Simulation summary

compound  space group  case  theory  result
orthorhombic Pb$_{3}$Ge$_{5}$ (lead germanide)  Amm2  (010) in-plane biaxial strain of +2.25%  WC  N(E) within ~0.2 eV of E$_{F}$ 0.253 states/eV per atom
trigonal HfZrSe$_{2}$Te$_{2}$  P$\bar{3}$m1  biaxially strained by +1% in the (0001) plane, cell otherwise fixed  optB88-vdW  N(E) within ~0.2 eV of E$_{F}$ 0.265 states/eV per atom; E$_{strain}$ 2.048 meV per atom; direction-averaged in-plane stress σ$_{ip}$ (positive for tension) 1.145 GPa
orthorhombic HfTiN$_{2}$ (hafnium titanium nitride)  Pmma  -  HSE06  N(E) within ~0.2 eV of E$_{F}$ 0.225 states/eV per atom
orthorhombic Sc$_{4}$CS$_{2}$  Cmmm  in the unit cell of Y$_{4}$CS$_{2}$  r2SCAN+SOC  N(E) within ~0.2 eV of E$_{F}$ 0.765 states/eV per atom
monoclinic In$_{2}$Ge (indium germanide)  C2/m  -  HSEsol  N(E) within ~0.2 eV of E$_{F}$ 0.362 states/eV per atom
tetragonal BaMn$_{2}$Sn$_{2}$ intermetallic  I4/mmm  strained +2.25% in shear between [100] and [001]  optB86b-vdW  N(E) within ~0.2 eV of E$_{F}$ 0.389 states/eV per atom; largest local magnetic moment (spin contribution) 3.691 μ_B
orthorhombic BaCaIrAgN  Imma  -  HISS+SOC  N(E) within ~0.2 eV of E$_{F}$ 0.396 states/eV per atom
tetragonal Ta$_{5}$Cr intermetallic  P4/mmm  -  r2SCAN+rVV10  N(E) within ~0.2 eV of E$_{F}$ 1.218 states/eV per atom
YHf2Rh3  P4/mmm  -  PBEsol  N(E) within ~0.2 eV of E$_{F}$ 0.825 states/eV per atom; modulus of rigidity (Hill average) 40.91 GPa; Young's modulus (Voigt–Reuss–Hill average) 112.5 GPa; elastic tensor component C$_{11}$ 189.8 GPa; elastic tensor component C$_{12}$ 133.6 GPa; elastic tensor component C$_{13}$ 123.7 GPa
trigonal HfTi$_{3}$Ga$_{2}$ intermetallic  P$\bar{3}$m1  -  HSE06  N(E) within ~0.2 eV of E$_{F}$ 0.689 states/eV per atom
α-Sn  Fd-3m  at 0.5 GPa  SCAN  N(E) within ~0.2 eV of E$_{F}$ 0.075 states/eV per atom
NbMoSe2Te2  P3m1  -  r²SCAN  N(E) within ~0.2 eV of E$_{F}$ 0.523 states/eV per atom; largest local magnetic moment (spin contribution) 0.000 μ_B